DFT-r2SCAN run on Ta₂₉AsN₅₀ (#38), neutral nitrogen vacancy finished: change in net spin moment caused by a single vacancy = 0.00 μ_B
r2SCAN+rVV10 run on BiLa₃O₂S₄ (#11), neutral sulfur vacancy finished: change in net spin moment caused by a single vacancy = 0.00 μ_B
DFT-r2SCAN run on IrTi₂O₆ (#136), neutral oxygen vacancy finished: change in net spin moment caused by a single vacancy = -1.99 μ_B
DFT-r2SCAN run on Sn₅Ru₈Ta₃ (#123), neutral ruthenium vacancy finished: change in net spin moment caused by a single vacancy = 2.43 μ_B
DFT-r2SCAN run on Hf₃TiO₁₈As₄ (#8), neutral oxygen vacancy finished: change in net spin moment caused by a single vacancy = 0.00 μ_B
DFT-r2SCAN run on Ba3Ta4O12 (Im-3m), neutral O vacancy finished: change in net spin moment caused by a single vacancy = 0.00 μ_B
DFT-r2SCAN run on Ga₆Ag₅O₁₂ (#11), neutral oxygen vacancy finished: change in net spin moment caused by a single vacancy = 0.00 μ_B
DFT-r2SCAN run on Na2BiNbO6 (R3), neutral O vacancy finished: change in net spin moment caused by a single vacancy = 0.00 μ_B
DFT-r2SCAN run on Y2Mn2O7 (Fd-3m), neutral O vacancy finished: change in net spin moment caused by a single vacancy = 2 μ_B
DFT-r2SCAN run on CmBN₂ (#167), neutral nitrogen vacancy finished: change in net spin moment caused by a single vacancy = 1 μ_B
DFT-r2SCAN run on MoMn₃CoN₅ (#186), neutral nitrogen vacancy finished: change in net spin moment caused by a single vacancy = 0.34 μ_B
DFT-r2SCAN run on LiSi₂N₃ (#36), neutral nitrogen vacancy finished: change in net spin moment caused by a single vacancy = 1 μ_B
r2SCAN+rVV10 run on Mg₈Bi₂Te₅ (#119), neutral tellurium vacancy finished: change in net spin moment caused by a single vacancy = 0.00 μ_B
r2SCAN+U run on Ba3V2O8 (R-3m), neutral O vacancy finished: change in net spin moment caused by a single vacancy = 0.00 μ_B
DFT-r2SCAN run on CuNa₂P (#63), neutral copper vacancy finished: change in net spin moment caused by a single vacancy = 0.96 μ_B
r2SCAN+U run on NiSr₂O₄ (#139), neutral oxygen vacancy finished: change in net spin moment caused by a single vacancy = 2.01 μ_B
DFT-r2SCAN run on TiGe (#62), neutral titanium vacancy finished: change in net spin moment caused by a single vacancy = 0.00 μ_B
DFT-r2SCAN run on YMnTi2O6 (P42/nmc), neutral O vacancy finished: change in net spin moment caused by a single vacancy = 0.04 μ_B
DFT-r2SCAN run on Al₂Be₁₂Mg₃N₁₂ (#162), neutral nitrogen vacancy finished: change in net spin moment caused by a single vacancy = 1 μ_B
DFT-r2SCAN run on Hf₂CN (#166), neutral nitrogen vacancy finished: change in net spin moment caused by a single vacancy = 0.00 μ_B
DFT-r2SCAN run on AlAs (aluminium arsenide) (#136), neutral aluminum vacancy finished: change in net spin moment caused by a single vacancy = 3 μ_B
DFT-r2SCAN run on Rh₃CaGe₂ (#74), neutral calcium vacancy finished: change in net spin moment caused by a single vacancy = 0.00 μ_B
DFT-r2SCAN run on wurtzite-derived MoZn₃N₄, neutral nitrogen vacancy finished: change in net spin moment caused by a single vacancy = 1 μ_B
DFT-r2SCAN run on PtNi₅Mg₃ (#182), neutral magnesium vacancy finished: change in net spin moment caused by a single vacancy = 1.6 μ_B